{"formula": "amorphous 1:1:4 indium-gallium-zinc oxide", "case": "O atom (bonded to 1 In, 1 Ga and 1 Zn; to 1 In, 2 Ga and 1 Zn without the defect; 2.70 Å from the defect) at an O vacancy (charge 0; the missing O was bonded to 1 In and 2 Zn; nearest metals Zn at 1.6 Å, Zn at 1.7 Å, In at 1.8 Å, Zn at 2.8 Å and In at 3.0 Å)", "xc": "LAK on r2SCAN geometries", "remark": "such values missed their lab check; a learned potential made the glass", "electric quadrupole coupling constant C_Q of the O-17 nucleus [MHz]": 3.93}
{"formula": "amorphous In-Ga oxide (In:Ga = 3:1)", "case": "O atom (bonded to 3 In and 1 Ga; to 2 In and 1 Ga without the defect; 3.90 Å from the defect) at an O vacancy (charge +2; the missing O was bonded to 3 In and 1 Ga; nearest metals In at 1.9 Å, In at 2.2 Å, Ga at 2.4 Å, In at 2.6 Å and In at 3.3 Å)", "xc": "LAK on r2SCAN geometries", "remark": "such values missed their lab check; a learned potential made the glass", "electric quadrupole coupling constant C_Q of the O-17 nucleus [MHz]": -2.71}
{"formula": "a-GaZnO (Ga:Zn = 1:1)", "case": "O atom (bonded to 1 Ga and 2 Zn at 1.81 to 1.95 Å), undefected host, quenched structure no. 3", "xc": "DFT-r2SCAN", "remark": "such values missed their lab check; a learned potential made the glass", "electric quadrupole coupling constant C_Q of the O-17 nucleus [MHz]": 4.83, "quadrupole asymmetry parameter η": 0.25}
{"formula": "amorphous Ga-Zn oxide (Ga:Zn = 5:1)", "case": "O atom (bonded to 3 Ga; 3.52 Å from the defect) at interstitial H (charge +1; as a hydroxyl; nearest metals Ga at 2.3 Å, Ga at 2.4 Å, Ga at 2.7 Å, Ga at 2.9 Å and Ga at 3.0 Å)", "xc": "HSE06 on r2SCAN geometries", "remark": "such values missed their lab check; a learned potential made the glass", "electric quadrupole coupling constant C_Q of the O-17 nucleus [MHz]": 4.80}
{"formula": "a-GaZnO (Ga:Zn = 1:2)", "case": "O atom (bonded to 4 Zn at 1.93 to 2.07 Å), undefected host, quenched structure no. 4", "xc": "DFT-r2SCAN", "remark": "such values missed their lab check; a learned potential made the glass", "electric quadrupole coupling constant C_Q of the O-17 nucleus [MHz]": -1.63, "quadrupole asymmetry parameter η": 0.51}
{"formula": "amorphous In-Ga-Zn oxide (In:Ga:Zn = 4:1:1)", "case": "O atom (bonded to 1 In and 2 Ga at 1.83 to 2.12 Å), defect-free, quenched sample 5", "xc": "HSE06 on r2SCAN geometries", "remark": "such values missed their lab check; a learned potential made the glass", "electric quadrupole coupling constant C_Q of the O-17 nucleus [MHz]": 4.09}
{"formula": "amorphous 5:1:3 indium-gallium-zinc oxide", "case": "O atom (bonded to 2 In and 2 Zn; 3.18 Å from the defect) at an O vacancy (charge 0; the missing O was bonded to 1 In, 1 Ga and 1 Zn; nearest metals Ga at 1.4 Å, Zn at 1.6 Å, In at 2.1 Å, Zn at 3.3 Å and Zn at 3.4 Å)", "xc": "DFT-r2SCAN", "remark": "such values missed their lab check; a learned potential made the glass", "electric quadrupole coupling constant C_Q of the O-17 nucleus [MHz]": 3.13, "quadrupole asymmetry parameter η": 0.41}
{"formula": "amorphous In-Ga-Zn oxide (In:Ga:Zn = 1:4:1)", "case": "O atom (bonded to 1 In, 1 Ga and 1 Zn; 3.25 Å from the defect) at an O vacancy holding one H (charge +1; as H on metal; the missing O was bonded to 1 In and 2 Ga; nearest metals Ga at 2.1 Å, In at 2.5 Å, Ga at 2.6 Å, Ga at 3.2 Å and Ga at 3.4 Å)", "xc": "HSE06 on r2SCAN geometries", "remark": "such values missed their lab check; a learned potential made the glass", "electric quadrupole coupling constant C_Q of the O-17 nucleus [MHz]": 5.78}
{"formula": "a-InGaO (In:Ga = 2:1)", "case": "O atom (bonded to 2 In and 1 Ga at 1.85 to 2.11 Å), undefected host, quenched structure no. 6", "xc": "HSE06 on r2SCAN geometries", "remark": "such values missed their lab check; a learned potential made the glass", "electric quadrupole coupling constant C_Q of the O-17 nucleus [MHz]": 5.63}
{"formula": "amorphous 10:1:1 indium-gallium-zinc oxide", "case": "O atom (bonded to 2 In, 1 Ga and 1 Zn; 3.04 Å from the defect) at interstitial H (charge -1; as H on metal; nearest metals In at 1.8 Å, Zn at 2.7 Å, In at 2.9 Å, In at 3.3 Å and Ga at 3.3 Å)", "xc": "HSE06 on r2SCAN geometries", "remark": "such values missed their lab check; a learned potential made the glass; the structure isn't a minimum in HSE06; usually not the lowest form at this charge", "electric quadrupole coupling constant C_Q of the O-17 nucleus [MHz]": 1.61}
{"formula": "a-InGaO (In:Ga = 1:1)", "case": "O atom (bonded to 2 In and 2 Ga at 1.89 to 2.22 Å), undefected host, quenched structure no. 7", "xc": "HSE06 on r2SCAN geometries", "remark": "such values missed their lab check; a learned potential made the glass", "electric quadrupole coupling constant C_Q of the O-17 nucleus [MHz]": -1.82}
{"formula": "amorphous 2:1:3 indium-gallium-zinc oxide", "case": "O atom (bonded to 1 In and 2 Ga; 2.81 Å from the defect) at interstitial H (charge +1; as a hydroxyl; nearest metals Ga at 2.4 Å, In at 2.5 Å, Zn at 2.6 Å, Zn at 2.7 Å and In at 3.2 Å)", "xc": "HSE06 on r2SCAN geometries", "remark": "such values missed their lab check; a learned potential made the glass; includes a lasting rearrangement of the glass", "electric quadrupole coupling constant C_Q of the O-17 nucleus [MHz]": 5.39}
{"formula": "amorphous In-Zn oxide (In:Zn = 1:1)", "case": "O atom (bonded to 1 In and 3 Zn; 3.05 Å from the defect) at interstitial H (charge -1; as H on metal; nearest metals Zn at 1.6 Å, In at 1.9 Å, Zn at 2.2 Å, In at 3.2 Å and In at 3.2 Å)", "xc": "DFT-r2SCAN", "remark": "such values missed their lab check; a learned potential made the glass; usually not the lowest form at this charge; the sign means little, as η is near 1", "electric quadrupole coupling constant C_Q of the O-17 nucleus [MHz]": -0.84, "quadrupole asymmetry parameter η": 0.92}
{"formula": "amorphous 1:3:2 indium-gallium-zinc oxide", "case": "O atom (bonded to 1 Ga and 2 Zn; 3.75 Å from the defect) at interstitial H (charge +1; as a hydroxyl; nearest metals Ga at 2.4 Å, Zn at 2.6 Å, Ga at 2.7 Å, Ga at 2.9 Å and Zn at 3.0 Å)", "xc": "DFT-r2SCAN", "remark": "such values missed their lab check; a learned potential made the glass", "electric quadrupole coupling constant C_Q of the O-17 nucleus [MHz]": 4.24, "quadrupole asymmetry parameter η": 0.61}
{"formula": "a-GaZnO (Ga:Zn = 2:1)", "case": "O atom (bonded to 2 Ga and 1 Zn; 2.89 Å from the defect) at an O vacancy (charge +2; the missing O was bonded to 3 Ga; nearest metals Ga at 2.1 Å, Ga at 2.1 Å, Ga at 2.6 Å, Ga at 2.8 Å and Zn at 2.9 Å)", "xc": "LAK on r2SCAN geometries", "remark": "such values missed their lab check; a learned potential made the glass", "electric quadrupole coupling constant C_Q of the O-17 nucleus [MHz]": 5.41}
{"formula": "amorphous 2:3:1 indium-gallium-zinc oxide", "case": "O atom (bonded to 1 In, 1 Ga and 2 Zn; to 1 Ga and 2 Zn without the defect; 3.22 Å from the defect) at an O vacancy holding two H (charge +2; as one H on metal and a hydroxyl; the missing O was bonded to 2 In and 1 Ga; nearest metals Ga at 1.8 Å, In at 2.1 Å, In at 2.5 Å, Ga at 2.9 Å and Zn at 3.1 Å)", "xc": "DFT-r2SCAN", "remark": "such values missed their lab check; a learned potential made the glass", "electric quadrupole coupling constant C_Q of the O-17 nucleus [MHz]": 2.20, "quadrupole asymmetry parameter η": 0.76}
{"formula": "amorphous 3:1:1 indium-gallium-zinc oxide", "case": "O atom (bonded to 2 In and 2 Zn; 2.57 Å from the defect) at an O vacancy with one H 2.1 Å away (charge -1; as H on metal; the missing O was bonded to 1 In and 3 Zn; the metals nearest to the vacant site are Zn at 1.6 Å, Zn at 1.9 Å, In at 2.0 Å, Zn at 2.7 Å and Zn at 3.3 Å)", "xc": "LAK on r2SCAN geometries", "remark": "such values missed their lab check; a learned potential made the glass; it may ionize in a larger cell; metals trap two of the electrons, and in HSE06 such forms are almost never as stable as charge +1", "electric quadrupole coupling constant C_Q of the O-17 nucleus [MHz]": 4.70}
{"formula": "a-InGaO (In:Ga = 1:2)", "case": "O atom (bonded to 1 In and 3 Ga at 1.86 to 2.34 Å), undefected host, quenched structure no. 6", "xc": "HSE06 on r2SCAN geometries", "remark": "such values missed their lab check; a learned potential made the glass; the sign means little, as η is near 1", "electric quadrupole coupling constant C_Q of the O-17 nucleus [MHz]": -3.49}
{"formula": "a-InGaO (In:Ga = 1:5)", "case": "O atom (bonded to 2 In and 1 Ga; 3.26 Å from the defect) at interstitial H (charge +1; as a hydroxyl; nearest metals Ga at 2.4 Å, Ga at 2.6 Å, Ga at 2.7 Å, In at 2.8 Å and In at 2.9 Å)", "xc": "DFT-r2SCAN", "remark": "such values missed their lab check; a learned potential made the glass", "electric quadrupole coupling constant C_Q of the O-17 nucleus [MHz]": 6.00, "quadrupole asymmetry parameter η": 0.37}
{"formula": "a-InZnO (In:Zn = 5:1)", "case": "O atom (bonded to 4 In at 2.06 to 2.45 Å), undefected host, quenched structure no. 3", "xc": "HSE06 on r2SCAN geometries", "remark": "such values missed their lab check; a learned potential made the glass", "electric quadrupole coupling constant C_Q of the O-17 nucleus [MHz]": 2.49}
{"formula": "a-GaZnO (Ga:Zn = 1:5)", "case": "O atom (bonded to 1 Ga and 2 Zn; 3.78 Å from the defect) at an O vacancy with one H 2.5 Å away (charge -1; as H on metal; the missing O was bonded to 1 Ga and 3 Zn; the metals nearest to the vacant site are Ga at 1.6 Å, Zn at 1.6 Å, Zn at 1.7 Å, Zn at 2.5 Å and Ga at 3.2 Å)", "xc": "DFT-r2SCAN", "remark": "such values missed their lab check; a learned potential made the glass; metals trap two of the electrons, and in HSE06 such forms are almost never as stable as charge +1", "electric quadrupole coupling constant C_Q of the O-17 nucleus [MHz]": 5.30, "quadrupole asymmetry parameter η": 0.79}
{"formula": "Ga2O3 with an amorphous structure", "case": "O atom (bonded to 3 Ga at 1.85 to 1.89 Å) (the lower in coupling of 2 such), undefected host, quenched structure no. 7", "xc": "HSE06 on r2SCAN geometries", "remark": "such values missed their lab check; a learned potential made the glass", "electric quadrupole coupling constant C_Q of the O-17 nucleus [MHz]": 5.74}
{"formula": "amorphous In-Ga-Zn oxide (In:Ga:Zn = 5:1:6)", "case": "O atom (bonded to 4 Zn; 3.11 Å from the defect) at interstitial H (charge -1; as a hydroxyl; nearest metals Zn at 2.3 Å, Zn at 2.4 Å, Zn at 2.5 Å, In at 2.9 Å and Zn at 2.9 Å)", "xc": "HSE06 on r2SCAN geometries", "remark": "such values missed their lab check; a learned potential made the glass; it may ionize in a larger cell; metals trap two of the electrons, and in HSE06 such forms are almost never as stable as charge +1; includes a lasting rearrangement of the glass", "electric quadrupole coupling constant C_Q of the O-17 nucleus [MHz]": -1.55}
{"formula": "a-InZnO (In:Zn = 2:1)", "case": "O atom (bonded to 2 In and 1 Zn; 3.56 Å from the defect) at interstitial H (charge +1; as a hydroxyl; nearest metals In at 2.6 Å, In at 2.7 Å, In at 2.7 Å, Zn at 2.8 Å and In at 2.9 Å)", "xc": "HSE06 on r2SCAN geometries", "remark": "such values missed their lab check; a learned potential made the glass; includes a lasting rearrangement of the glass", "electric quadrupole coupling constant C_Q of the O-17 nucleus [MHz]": 4.42}